DFT results

When the asymmetric 27.8° grain boundary (2 -8 7)/(-10 4 1) (Σ13) in fluorite AuAl2 is calculated with DFT (PBEsol) (remark: not checked against measurements; may depend on the cell's size), the grain boundary energy is 0.9 J/m².
When the AcBbA BcCaB → AcBbA CaAbC sliding pathway of bilayer α-In2Se3 with its four-coordinate sides face to face (biaxial strain ε = +1%, site order: bottom to top, uppercase = anion) is calculated with rev-vdW-DF2 (remark: not checked against measurements; a layer's own planes slip at some shifts, so it may keep its form only by symmetry), the lattice constant (fixed at the lone layer's with this strain) is 4.097 Å, the change in the electrostatic potential step (vacuum above minus below) is 12.6 mV and the switchable 2D polarization (half the magnitude of the change in the vertical dipole per area) is 0.056 pC/m.
We ran r2SCAN + SOC + Boltzmann transport with a constant mean free path on BaPb3-type yttrium trialuminide (r²SCAN geometry) (remark: not checked against measurements) and found that its transverse orbital magnetoresistance Δρ/ρ (averaged over three axes, with field times mean free path at 100 T nm) is 2.7 %, its transverse orbital magnetoresistance Δρ/ρ (averaged over three axes, with field times mean free path at 1000 T nm) is 66 %, its longitudinal orbital magnetoresistance Δρ/ρ (averaged over three axes, with field times mean free path at 100 T nm) is 1.4 % and its longitudinal orbital magnetoresistance Δρ/ρ (averaged over three axes, with field times mean free path at 1000 T nm) is 35 %.
When the reaction O-H* + Ru(EtCp)2 → O-Ru(EtCp)* + EtCpH (Ru(EtCp)2 = bis(ethylcyclopentadienyl)ruthenium) at a full inhibitor layer of acetic acid (bound by AcOH + OH* → C2H3O2* + H2O; 0.7 per nm²) on SiOCH model surface of methylated a-SiO2 (2.8 Si-CH3/nm², 1.4 OH/nm²) (A = 1.45 nm² per cell) is calculated with optB88-vdW//r2SCAN+rVV10 (remark: not checked against measurements; one patch of a glass that a learned potential made; the slab may have a lower form), the transition-state energy (relative to the separated reactants) is 1.29 eV, the activation barrier (from the adsorbed state) is 2.24 eV, the shift of the transition-state energy by the inhibitor (inhibited less uninhibited surface, each at its best site) is 0.48 eV, the reaction energy (from the separated reactants to the adsorbed products) is 0.48 eV and the reaction energy (from the separated reactants to the separated products) is 2.11 eV.
When the splitting of surface-bound Al(CH3CH(CH2)CH3)3I into the adsorbates Al(CH3CH(CH2)CH3)3 and I on θ-CuAl2(001) terminated by aluminum is calculated with harmonic transition-state theory on optB88-vdW//rev-vdW-DF2 (remark: the same calculation in rev-vdW-DF2 missed its lab check on barriers), the log10 of the forward rate constant in s⁻¹ (200 °C) is 8.2, the log10 of the forward rate constant in s⁻¹ (300 °C) is 9.0, the log10 of the forward rate constant in s⁻¹ (400 °C) is 9.6 and the log10 of the backward rate constant in s⁻¹ (300 °C, per site at unit coverages) is 9.0.
We ran r2SCAN+rVV10 on the etch step F2(g) → F (on a further Si and a further Si) + F (on its neighbour Si), with the surface's Si-Si parted (the first reaction of F2 near the Si-Si back bond of (*Ge)(*Si)(*SiH)SiH; Ge in place of one of the site's Si neighbours) on Si(100)-(2×1), with one H on each dimer atom (1.18 nm² cell) (remark: this method missed its lab check on barriers; another bond may react more easily; no saddle was found) and found that its activation barrier (from the start of the path) is 0.00 eV.
When the second transition state in the aqueous oxidation of the Ge-Si bond of GeH2(SiH3)-SiH3 (a cluster model of SiGe) by H2O2 (3 further explicit waters, etchant at 1 mol/L, multistep oxidation; at this point: Ge-O forms, Ge-Si breaks, O-O breaks and 2 H transfers) is calculated with ωB97M-V/SMD//B3LYP-D4, the Ge-Si Wiberg bond order (bond to the leaving group) is 0.60, the intrinsic atomic orbital charge on the central Ge is -0.08 e, the intrinsic atomic orbital charge on the leaving Si is 0.76 e and the Ge-O Wiberg bond order (forming bond) is 0.12.
When wurtzite-structure ZnO with 8.33% of its cation sites occupied by Be ((0001)-oriented film at 0% biaxial strain, single Zn44Be4O48 special quasirandom structure) is calculated with r2SCAN+rVV10, the volume per cation site is 22.41 Å³, the c/a ratio is 1.612, the mean internal parameter u is 0.3795 and the mean in-plane stress (positive if tensile) is 0.0 GPa.
When the gas-phase dissociation Mo(NtBu)2H → Mo(NtBu)2 + H is calculated with PBE0-D3(BJ)//ωB97X-D3(BJ) (remark: not checked against measurements; a ground state's spin is unsure), the bond dissociation energy at 0 K is 3.01 eV.
When the reaction CHCNCH* → CHNC* + CH* on Ir(111) is calculated with optB88-vdW//rev-vdW-DF2 (remark: the same calculation in rev-vdW-DF2 missed its lab check), the activation barrier from the adsorbed reactant is 1.25 eV.
When interstitial As in zinc-blende GaAs [F-43m] (charge -1) is calculated with r2SCAN meta-GGA, the Bader charge of As (mean over 2 atoms 1.2 Å from the defect's centre) is -0.49 e, the Bader charge of Ga (mean over 2 atoms 2.5 Å from the defect's centre) is 0.67 e, the Bader charge of Ga (mean over 2 atoms 2.9 Å from the defect's centre) is 0.62 e, the Bader charge of As (mean over 2 atoms 3.7 Å from the defect's centre) is -0.61 e, the Bader charge of As (mean over 2 atoms 4.0 Å from the defect's centre) is -0.65 e and the Bader charge of As (mean over 2 atoms 4.2 Å from the defect's centre) is -0.65 e.
When calcium fluoride (CaF2) [Fm-3m] (CaF2-type, under pure shear stress on (001) along [100]) is calculated with r2SCAN meta-GGA (remark: past the first instability in r2SCAN), the lowest phonon frequency (over a small supercell's wavevectors without the translations, negative if imaginary, at 24.5% shear strain) is -1.98 THz, the lowest phonon frequency (over a small supercell's wavevectors without the translations, negative if imaginary, at 28% shear strain) is -2.71 THz, the lowest phonon frequency (over a small supercell's wavevectors without the translations, negative if imaginary, at 31.5% shear strain) is -3.31 THz and the lowest phonon frequency (over a small supercell's wavevectors without the translations, negative if imaginary, at 35% shear strain) is -3.92 THz.
We ran r2SCAN on r2SCAN+rVV10 geometries on the 6-cation-layer free-standing (001) slab of α-PbO2-structured TiO2 (Pbcn) (pristine surface, indexed using lattice parameters 4.5, 5.5 and 4.9 Å) (remark: not checked against measurements) and found that its surface energy (mean of both faces) is 1.31 J/m2 and its magnitude of the difference between its faces' vacuum levels is 0.00 eV.
We ran r2SCAN-D4//PBE0-D3(BJ) on the gas-phase reaction Hf(NHMe)(NMe2)3 → HfH(NMe2)3 + HN=CH2 (remark: not checked against measurements) and found that its reaction enthalpy at 298 K is 204.4 kJ/mol.
We ran PBEsol + Boltzmann transport on Pt2Al3 intermetallic [P-3m1] (remark: the same calculation in r2SCAN missed its lab check) and found that its phonon-limited resistivity at 373 K (along a) is 6.76 μΩ cm, its phonon-limited resistivity at 373 K (along c) is 12.0 μΩ cm and its phonon-limited resistivity at 373 K (averaged over directions) is 7.90 μΩ cm.
We ran r2SCAN with a full core hole on an O atom (of a hydroxyl; neighbours Zn at 1.97 Å (which has 4 O), In at 2.12 Å (6 O); H at 0.971 Å; 0.97 Å from the defect) at interstitial H (charge +1; as a hydroxyl; nearest metals Zn at 2.4 Å, In at 2.7 Å, Zn at 2.9 Å, Ga at 3.0 Å and Zn at 3.0 Å) in amorphous InGaZnO4 (cooled at 3 K/ps) (remark: such values missed their lab check; a learned potential made the glass; includes a lasting rearrangement of the glass) and found that its shift of the onset of the O K-edge absorption (relative to the same atom without the defect) is 1.54 eV and its shift of the centroid of the O K-edge absorption (relative to the same atom without the defect) is 0.83 eV.